Computed values

Crystal, Case, Functional, Remark, Result
glassy InGaZnO₄, "In atom (bonded to 4 O; 3.58 Å from the defect) at an O vacancy holding one H (charge +1; as H on metal; the missing O was bonded to 1 In, 1 Ga and 2 Zn; nearest metals Zn at 2.1 Å, Ga at 2.1 Å, In at 2.1 Å, Zn at 2.3 Å and Zn at 3.3 Å)", LAK on r2SCAN geometries, "such values missed their lab check, which had only other elements; a learned potential made the glass", quadrupole coupling C_Q of ¹¹⁵In -279 MHz
"dried amorphous SiO2, with strained, exposed Si and 1.4 free OH per nm²", "SiHCl3 adsorbed, 1.45 nm² cell", transition-state theory on HSE06-D3(BJ)//r2SCAN+rVV10, not checked against measurements; one patch of a glass that a learned potential made; the slab has a lower form, Arrhenius activation energy of molecular desorption (250 °C) 0.60 eV; log10 of the rate constant of molecular desorption in s⁻¹ (150 °C) 8.8; log10 of the rate constant of molecular desorption in s⁻¹ (250 °C) 10.2; log10 of the rate constant of molecular desorption in s⁻¹ (350 °C) 11.1; log10 of the rate constant of molecular desorption in s⁻¹ (450 °C) 11.8
the reaction hfac* + O* → CF3C(O)CC(CF3)O* + OH* on Ru(0001), hfac: hexafluoroacetylacetonate, r2SCAN+rVV10//rev-vdW-DF2, not checked against measurements, reaction energy (each species adsorbed separately) 0.89 eV